DFT results

We ran DD-RSH-CAM on interstitial Mo in Al7BN8 [Cm] (an ordered alloy) (remark: a lower state may be missing; less sure for a partly filled d or f shell; an unsure finite-size correction; this method missed its lab check) and found that its (5+/3+) CTL above the VBM is 1.56 eV and its (5+/3+) CTL below the CBM is 4.34 eV.
When a Zn atom (bonded to 4 O; 3.49 Å from the defect) at an O vacancy (charge +2; the missing O was bonded to 2 Ga and 1 Zn; nearest metals Ga at 2.0 Å, Zn at 2.5 Å, Zn at 3.1 Å, Ga at 3.2 Å and Zn at 3.4 Å) in amorphous indium gallium zinc oxide with an atomic ratio of In:Ga:Zn = 1:3:6 is calculated with LAK on r2SCAN geometries (remark: such values missed their lab check; a learned potential made the glass; includes a lasting rearrangement of the glass), the ⁶⁷Zn quadrupole coupling C_Q (eQV_zz/h) is 15.2 MHz.
We ran RPBE//r2SCAN+rVV10 on the etch step (*O)SiF3 + HF(g) + NH3(g) → *OH + NH3(g) + SiF4(g) (HF breaking the last Si-O back bond, with NH3 as the proton's relay; once the site has reacted with 2 HF) on α-quartz SiO2 (10-10) slab, vicinal silanol coverage 7.6 nm⁻² (simulation box with 1.31 nm² in-plane area) (remark: not checked against measurements; a better way to the gas may need less) and found that its desorption energy E_des of both gas-phase products is 0.15 eV.
When a single F-for-O substitution in an amorphous oxide with cation composition In:Ga:Zn = 1:1:2 (O site originally coordinated by Zn (1.97 Å) and three In (2.12, 2.17 and 2.30 Å)) is calculated with HISS (remark: a learned potential made the glass; not checked against measurements; one site in one model; one of its charges may have a lower form; includes a lasting rearrangement of the glass), the (1+/1-) CTL below the CBM is 0.10 eV.
When Ca_Al–H_i in alpha-Al2O3 [R-3c, rhombohedral] (charge +2, spin 1, about C1 symmetry, nucleus: Al with 6 O at 1.80 to 2.19 Å, 2.19 Å from the atom with the most spin) is calculated with PBEsol on HSE06 geometries (remark: the isotropic part lacks core polarization), the isotropic ²⁷Al HFCC is -6.97 MHz and the b(²⁷Al) = (A∥ − A_iso)/2 is 0.08 MHz.
We ran r2SCAN on r2SCAN+rVV10 geometries on a surface Cu atom (bonded to 2 H and O, and to Si of the adsorbate; 0.3 Å below the adsorbate-free surface's top heavy atom) beside reacted SiH3(NiPr2) (split into C6H16NSi (on Cu and O) and H (on Cu)) on bare Cu2O(111) (coverage 0.81 per nm²) (remark: another termination may be more stable; the surface is metastable, as it has a lower form; includes a rearrangement of the slab; other products may be lower) and found that its initial-state Bader charge of Cu (no core hole) is 0.43 e and its Cu Bader charge (core-hole state, incl. hole charge) is 0.98 e.
When the gas-phase protolysis MoO2(acac)2 + CH3CH(CH3)OH → MoO2(CH3CH(CH3)O)(acac) + Hacac (Hacac: acetylacetone (enol), acac: acetylacetonate) is calculated with ωB97X-D3(BJ), the distance between the newly bonded Mo and O atoms in the first product is 1.87 Å, the Mo–O Mayer bond order in the first product (new bond) is 0.99, the first product's Hirshfeld charge on molybdenum is 0.95 e, the interatomic distance R(H-O) of the newly created bond in the second product is 1.01 Å and the MBO of the newly formed H–O bond in product 2 is 0.86.
When K on Sb's site in orthorhombic Sb2Se3 [Pnma] (on the 4c site with 6 Se neighbours at a mean 2.95 Å) is calculated with DD-RSH-CAM (remark: a further charge may be stable), the maximum stable charge state, q_max is 0.00 e and the lower end of the stable charge-state range is -2 e.